DFT results

Calculations on C–O bond scission in cyclo[CH(O)CHCHCHCH]* to give C5H5* and O* on Ru(0001) with harmonic transition-state theory on RPBE//rev-vdW-DF2 yield a log10 k_fwd (s⁻¹) at 200 °C of 9.1, a log10 k_fwd (s⁻¹) at 300 °C of 9.8, a log10 k_fwd (s⁻¹) at 400 °C of 10.3 and a log₁₀(k_−1/s⁻¹), reverse step, per site with θ = 1 for each reacting adsorbate, T = 300 °C of -3.2.
Calculations on a boron-for-silicon substitution in alpha-quartz silicon dioxide (net charge +1, spin quantum number 1, approx. C2 local symmetry) with PBEsol on HSE06 geometries (remark: a lower, rearranged state exists; HSE06, which gave the structure, may spread the hole too far) yield a combined contribution of all boron atoms to the net spin magnetisation of -0.02 electrons, a combined contribution of all oxygen atoms to the net spin magnetisation of 2.03 electrons and a combined contribution of all silicon atoms to the net spin magnetisation of -0.01 electrons.
With RPBE//r2SCAN+rVV10, we obtain for the reaction HfCp2Cl2 → Hf(C5H5)2Cl* + Cl* (HfCp2Cl2 = dichlorobis(cyclopentadienyl)hafnium) on clean TiN (100) facet (1.16 nm² surface unit cell) (remark: r2SCAN+rVV10 missed its lab check on barriers) an Ea from the adsorbed state of 0.95 eV and an ETS relative to the separated reactants of 1.17 eV.
With HSE06 on r2SCAN+rVV10 geometries, we obtain for a freestanding (-101)-oriented monoclinic ZrO2 (P21/c) thin film with a thickness of 8 cation layers (before adsorption) (remark: not checked against measurements) a surface energy γ (mean of both faces) of 1.37 J m-2, a relative energy ΔE referenced to monoclinic P21/c bulk of 377.2 meV per cation and a magnitude of the vacuum potential step across the slab of 0.00 eV.